Calculations on Sr2Cu4GeAs3 (P-4m2) with r2SCAN yield an electrons per atom (filled shells, Cu 3d) of 9.7, a band centre from the Fermi level (filled shells, Cu 3d) of -3.13 eV, an electrons per atom (filled shells, Ge 4s) of 1.7, a band centre from the Fermi level (filled shells, Ge 4s) of -8.19 eV, an electrons per atom (filled shells, Ge 4p) of 3.1 and a band centre from the Fermi level (filled shells, Ge 4p) of -3.18 eV.
Calculations on Sr3Pt8In (R3m) with r2SCAN yield an electrons per atom (filled shells, Pt 5d) of 9.1, a band centre from the Fermi level (filled shells, Pt 5d) of -3.18 eV, an electrons per atom (filled shells, In 5s) of 1.6, a band centre from the Fermi level (filled shells, In 5s) of -4.94 eV, an electrons per atom (filled shells, In 5p) of 1.9 and a band centre from the Fermi level (filled shells, In 5p) of -3.93 eV.